Computed values

| crystal | system | method | remark | result |
|---|---|---|---|---|
| native oxide of molybdenum, modeled as amorphous MoO₃ with 4.1 OH per nm² | tetrakis(dimethylamido)hafnium adsorbed on a full inhibitor layer of aniline (bound by aniline + OH* → C6H6N* + H2O; 2.7 per nm²), less one molecule per cell,, lateral cell area 1.46 nm², under 10 Pa of gas | transition-state theory on r2SCAN+rVV10 | not checked against measurements; one patch of a glass that a learned potential made; with estimated vibrations | log10 of the equilibrium fractional coverage by the intact molecule, ignoring reactions (250 °C) -0.2 |
| a-HfO₂ (6.7 OH/nm²) | tricarbonyl(1,3-cyclohexadiene)ruthenium adsorbed, lateral cell area 1.19 nm², under 10 Pa of gas | transition-state theory on optB88-vdW//r2SCAN+rVV10 | not checked against measurements; one patch of a glass that a learned potential made | log10 of the equilibrium fractional coverage by the intact molecule, ignoring reactions (250 °C) -3.8 |
| a-SiO₂ (4.1 OH/nm²) | bis(ethylcyclopentadienyl)ruthenium adsorbed on a full inhibitor layer of HCOOH (bound by HCOOH + OH* → CHO2* + H2O; 4.1 per nm²), lateral cell area 1.45 nm², under 10 Pa of gas | transition-state theory on optB88-vdW//r2SCAN+rVV10 | not checked against measurements; one patch of a glass that a learned potential made; the slab has a lower form; with estimated vibrations | log10 of the equilibrium fractional coverage by the intact molecule, ignoring reactions (250 °C) -5.0 |
| bare (110) face of tungsten | MoOCl4 adsorbed on a full inhibitor layer of acetic acid (bound by AcOH → C2H3O2* + ½ H2; 7.4 per nm²), less one molecule per cell,, lateral cell area 1.48 nm², under 10 Pa of gas | transition-state theory on rev-vdW-DF2//r2SCAN+rVV10 | not checked against measurements; each molecule is taken to wait as the bound ion; the adsorbed precursor is ionized, so this holds only at about one per cell; with estimated vibrations | log10 of the equilibrium fractional coverage by the intact molecule, ignoring reactions (400 °C) 0.0 |
| clean TiN(100) | tricarbonyl(2,3-dimethylbutadiene)ruthenium adsorbed on a full inhibitor layer of acetic acid (bound by AcOH → C2H3O2* + ½ H2; 5.6 per nm²), less one molecule per cell,, lateral cell area 1.78 nm², under 10 Pa of gas | transition-state theory on rev-vdW-DF2//r2SCAN+rVV10 | not checked against measurements; with estimated vibrations | log10 of the equilibrium fractional coverage by the intact molecule, ignoring reactions (250 °C) -7.1 |
| amorphous Al2O3 with 7.2 OH per nm² | Mo(CO)6 adsorbed on a full inhibitor layer of benzotriazole (bound by benzotriazole + OH* → C6H4N3* + H2O; 3.6 per nm²), less one molecule per cell,, 1.11 nm² cell, gas at 10 Pa | transition-state theory on ωB97M-V//r2SCAN+rVV10 | not checked against measurements; one patch of a glass that a learned potential made; the slab has a lower form; with estimated vibrations | log10 of the equilibrium fractional coverage by the intact molecule, ignoring reactions (250 °C) -5.9 |
| bare (110) face of molybdenum | p-toluidine adsorbed, lateral cell area 1.12 nm², under 10 Pa of gas | transition-state theory on r2SCAN+rVV10 | - | log10 of the equilibrium fractional coverage by the intact molecule, ignoring reactions (250 °C) 0.0 |
| bare (111) face of copper | (cyclopentadienyl)tris(dimethylamido)hafnium adsorbed on a full inhibitor layer of methanethiol (bound by MeSH → CH3S* + ½ H2; 6.1 per nm²), lateral cell area 1.48 nm², under 10 Pa of gas | transition-state theory on r2SCAN+rVV10 | not checked against measurements; with estimated vibrations | log10 of the equilibrium fractional coverage by the intact molecule, ignoring reactions (250 °C) -8.9 |
| amorphous Si2N2O with 1.7 NH2, 3.4 OH and 3.4 NH per nm² | (cyclopentadienyl)tris(dimethylamido)hafnium adsorbed, 1.18 nm² cell, gas at 10 Pa | transition-state theory on HSE06-D3(BJ)//r2SCAN+rVV10 | not checked against measurements; one patch of a glass that a learned potential made; the slab has a lower form | log10 of the equilibrium fractional coverage by the intact molecule, ignoring reactions (250 °C) -6.1 |
| OH-terminated wz-CoO(0001), 5.7 bridge-bonded OH per nm², a model for cobalt's native oxide | HfCl4 adsorbed, lateral cell area 1.40 nm², under 10 Pa of gas | transition-state theory on rev-vdW-DF2//r2SCAN+rVV10 | not checked against measurements; includes a rearrangement of the surface; this method nearly closes the oxide's gap | log10 of the equilibrium fractional coverage by the intact molecule, ignoring reactions (250 °C) 0.0 |
| amorphous Ta₂O₅ (4.7 OH per nm²) that has undergone O-H* + MoO₂Cl₂ → O-MoO₂Cl* + HCl | H2 adsorbed, lateral cell area 1.27 nm², under 10 Pa of gas | transition-state theory on r2SCAN+rVV10 | not checked against measurements; one patch of a glass that a learned potential made; the precursor's own reaction is doubtful; the reference surface relaxed to a lower form; the slab has a lower form | log10 of the equilibrium fractional coverage by the intact molecule, ignoring reactions (250 °C) -7.9 |
| amorphous TiO2 with 4.1 OH per nm² | bis(ethylcyclopentadienyl)ruthenium adsorbed on a full inhibitor layer of aniline (bound by aniline + OH* → C6H6N* + H2O; 2.7 per nm²), less one molecule per cell,, 1.46 nm² cell, gas at 10 Pa | transition-state theory on rev-vdW-DF2//r2SCAN+rVV10 | not checked against measurements; one patch of a glass that a learned potential made; with estimated vibrations | log10 of the equilibrium fractional coverage by the intact molecule, ignoring reactions (250 °C) -5.5 |
| Cu2O(100) with 5.6 bridging OH per nm² (a model of copper's native oxide), carrying the product of O-H* + MoCl5 → O-MoCl4* + HCl | H2 adsorbed, lateral cell area 1.43 nm², under 10 Pa of gas | transition-state theory on rev-vdW-DF2//r2SCAN+rVV10 | not checked against measurements | log10 of the equilibrium fractional coverage by the intact molecule, ignoring reactions (250 °C) -9.6 |
| bare WC(0001), ending in W | bis(ethylcyclopentadienyl)ruthenium adsorbed, lateral cell area 0.88 nm², under 10 Pa of gas | transition-state theory on r2SCAN+rVV10 | not checked against measurements; crowded by its periodic images; the adsorbed molecule has a nearly broken bond | log10 of the equilibrium fractional coverage by the intact molecule, ignoring reactions (250 °C) 0.0 |
| amorphous InGaZnO4 with 6.9 OH per nm² | tetrakis(dimethylamido)hafnium adsorbed, 1.16 nm² cell, gas at 10 Pa | transition-state theory on optB88-vdW//r2SCAN+rVV10 | not checked against measurements; a lower, reacted state exists; one patch of a glass that a learned potential made; the slab has a lower form | log10 of the equilibrium fractional coverage by the intact molecule, ignoring reactions (250 °C) 0.0 |
| amorphous Si₃N₄ surface with 4.3 NH₂ nm⁻² and 4.3 NH nm⁻² | RuO4 adsorbed on a full inhibitor layer of acetylacetone (enol) (bound by Hacac + NH2* → C5H7O2* + NH3; 3.4 per nm²), less one molecule per cell,, lateral cell area 1.16 nm², under 10 Pa of gas | transition-state theory on optB88-vdW//r2SCAN+rVV10 | not checked against measurements; one patch of a glass that a learned potential made; the slab has a lower form; with estimated vibrations | log10 of the equilibrium fractional coverage by the intact molecule, ignoring reactions (250 °C) -5.6 |